Computed values

r2SCAN on r2SCAN+rVV10 geometries predicts that a C atom (in C4H12NO3Si; bonded to 3 H and N; one of 2 alike) of the adsorbed product of the step O-SiMe2(NMe2)* + O3 → O-SiMe(NMe2)(CH2-OOOH)* (earlier: SiMe2(NMe2)2 binds at O-H and loses NMe2 as HNMe2) on α-cristobalite SiO2(101) with 4.9 Q³ silanols/nm² (surface coverage 0.61 nm⁻²) (remark: the product may have lower forms) has a Bader charge of C (ground state) of 0.38 e, a Bader charge of C (with the core hole, counting its charge) of -0.78 e, an adsorbate's gain of Bader electrons with the core hole (which overstates the charge transfer) of 0.08 and a range of the initial-state C 1s shifts over the like atoms (highest less lowest) of 0.22 eV.
r2SCAN on r2SCAN+rVV10 geometries gives a C atom (in C4H10AlO; bonded to 3 H and Al) of reacted AlMe2(OiPr) (split into C4H10AlO (on Mo) and CH3 (on Mo)) on clean Mo(110) (surface coverage 0.89 nm⁻²) (remark: other products may be lower; the hole is probably overscreened in this small cell; a charge-transfer final state, so the main line may lie higher) a Bader charge of C (with the core hole, counting its charge) of -1.36 e and an adsorbate's gain of Bader electrons with the core hole (which overstates the charge transfer) of 0.81.